* TiNiAs (#189): r²SCAN mean net atomic charge of Ti from Bader analysis 1.37 e, mean net atomic charge of Ni from Bader analysis -0.23 e, mean net atomic charge of As from Bader analysis -1.14 e
* SrLaY$_2$Co (#123): r²SCAN (remark: metallic, and in good metals electrons carry most of the heat) B/G ratio 1.56, longitudinal wave velocity 3.79 km/s, transverse sound velocity 2.23 km/s, average speed of sound 2.47 km/s, Debye temperature T$_D$ 228 K, amorphous limit of the lattice thermal conductivity 0.44 W m⁻¹ K⁻¹
* Ti$_6$AuIn (#200): r²SCAN bulk modulus B$_0$ 125 GPa
* AcZnGeI (#166): r2SCAN+rVV10 shifted to the HSE06 gap refractive index perpendicular to the c axis at 589 nm 4.30, index of refraction for c-polarized light (589 nm) 4.69
* Ru$_2$Ga$_{13}$ (#2): r²SCAN Drude plasma energy ħΩ_p 3.42 eV, square root of the mean-square Fermi velocity 5.52 ×10⁵ m/s, interconnect figure of merit ρλ 26.0 ×10⁻¹⁶ Ω m², lowest plasma frequency ω$_p$ 1.88 eV, highest plasma frequency ω$_p$ in any direction 4.44 eV, resistivity scaling figure of merit ρλ for the best axis 17.1 ×10⁻¹⁶ Ω m²
* Ta$_2$FeRu$_5$B$_2$ (#127): r²SCAN electron occupation of the 5d subshell per tantalum atom 3.7, Ta 5d-band center vs. E$_F$ (occupied states) -3.14 eV, electron occupation of the 3d subshell per iron atom 6.4, Fe 3d-band center vs. E$_F$ (occupied states) -3.62 eV, electron occupation of the 4d subshell per ruthenium atom 7.3, Ru 4d-band center vs. E$_F$ (occupied states) -3.16 eV
* InCrO$_3$ (#148): r2SCAN+U mean Bader basin volume V$_{Bader}$ of In 11.8 Å³, mean Bader basin volume V$_{Bader}$ of Cr 7.9 Å³, mean Bader basin volume V$_{Bader}$ of O 12.1 Å³
* Ti$_2$MnPdPt$_2$Al$_2$ (#115): r²SCAN shear elastic modulus 45.4 GPa, E 124 GPa, Poisson's ratio 0.37, density 9.85 g cm⁻³, hydrostatic bulk modulus 158 GPa, universal anisotropy 3.8
* cubic Cu$_3$B$_7$O$_{13}$Cl: r2SCAN shifted to the HSE06 gap static index of refraction (electronic only) 1.79, ion-clamped dielectric constant 3.19, refractive index at 589 nm 1.82, Abbe no. 32, absorption threshold for vertical transitions at α = 1 μm⁻¹ 3.57 eV, calculated energy difference ΔE (absorption onset minus band gap) 0.02 eV
* CeWO$_5$ (#15): r²SCAN electron occupation of the 2p subshell per oxygen atom 4.7, occupied O 2p band centre relative to the VBM -2.43 eV
* La$_3$BiO$_6$ (#148): r2SCAN + spin-orbit coupling valence-band spin splitting 0.00 meV, spin-splitting parameter α of the valence band 0.00 eV Å, conduction band spin-splitting energy 0.00 meV, conduction-band spin-splitting constant α 0.00 eV Å
* Sc$_4$Ir$_2$Zn (#166): r²SCAN resistivity–mean free path product along the worst axis 15.8 ×10⁻¹⁶ Ω m²
* Ba$_2$Zn$_3$In$_4$Sn (#115): r²SCAN mean Bader basin volume V$_{Bader}$ of Ba 28.4 Å³, mean Bader basin volume V$_{Bader}$ of Zn 22.1 Å³, mean Bader basin volume V$_{Bader}$ of In 28.3 Å³, mean Bader basin volume V$_{Bader}$ of Sn 30.7 Å³
* Ag3Sc3HfS8 (C2/m): r²SCAN mean net atomic charge of Ag from Bader analysis 0.52 e, mean net atomic charge of Sc from Bader analysis 1.88 e, mean net atomic charge of Hf from Bader analysis 2.28 e, mean net atomic charge of S from Bader analysis -1.18 e
* Y$_2$Co(SO$_4$)$_2$(TeO$_3$)$_2$ (#2): r2SCAN+U stiffness matrix element C$_{11}$ 122 GPa, stiffness matrix element C$_{12}$ 45.2 GPa, stiffness matrix element C$_{13}$ 10.1 GPa, stiffness matrix element C$_{22}$ 87.3 GPa, stiffness matrix element C$_{23}$ 6.3 GPa, stiffness matrix element C$_{33}$ 55.2 GPa
* ScPd$_2$Zn$_2$ (#12): r²SCAN magnitude of C$_Q$(Pd) 87.9 MHz, highest-frequency Pd NQR line 26.2 MHz, electric field gradient (EFG) V$_{zz}$ at zinc nuclei 4.29 ×10²¹ V/m², quadrupole asymmetry parameter for zinc 0.89, magnitude of C$_Q$(Zn) 12.7 MHz, highest-frequency Zn NQR line 3.41 MHz
* K2Mn(SeO4)2·2H2O (P-1): r2SCAN+U stiffness matrix element C$_{45}$ 2.4 GPa, stiffness matrix element C$_{46}$ 1.9 GPa, stiffness matrix element C$_{56}$ 5.6 GPa
* TaRh$_2$ (#141): r²SCAN electric field gradient (EFG) V$_{zz}$ at tantalum nuclei 2.86 ×10²¹ V/m², quadrupole asymmetry parameter for tantalum 0.96, magnitude of C$_Q$(Ta) 219 MHz, highest-frequency Ta NQR line 42.2 MHz
* C$_{14}$H$_2$F$_{10}$N$_2$ (#14): r2SCAN+rVV10 mean Bader basin volume V$_{Bader}$ of C 8.4 Å³, mean Bader basin volume V$_{Bader}$ of H 6.2 Å³, mean Bader basin volume V$_{Bader}$ of N 14.8 Å³, mean Bader basin volume V$_{Bader}$ of F 15.3 Å³
* Bi$_4$Pd$_6$O$_{19}$ (#197): r²SCAN reflectance at a wavelength of 450 nm 38 %, reflectance at a wavelength of 550 nm 37 %, reflectance at a wavelength of 633 nm 34 %, reflectance at a wavelength of 650 nm 34 %
* NaAcOCl2 (P4/nmm): r2SCAN + spin-orbit coupling valence-band spin splitting 0.00 meV, spin-splitting parameter α of the valence band 0.00 eV Å, conduction band spin-splitting energy 0.00 meV, conduction-band spin-splitting constant α 0.00 eV Å
* SrMgCu2 (Pmmn): r²SCAN Drude plasma energy ħΩ_p 5.25 eV, square root of the mean-square Fermi velocity 7.22 ×10⁵ m/s, interconnect figure of merit ρλ 13.5 ×10⁻¹⁶ Ω m², lowest plasma frequency ω$_p$ 3.27 eV, highest plasma frequency ω$_p$ in any direction 6.32 eV, resistivity scaling figure of merit ρλ for the best axis 9.70 ×10⁻¹⁶ Ω m²
* C17H14ClCuN5O2 (P-1): r2SCAN+rVV10 Cu local moment 0.64 μ_B, Cl local moment 0.09 μ_B
* Ru$_4$Rh$_3$Pt$_2$ (#12), 99Ru Mössbauer resonance: r²SCAN average isomer shift relative to Ru metal -0.10 mm/s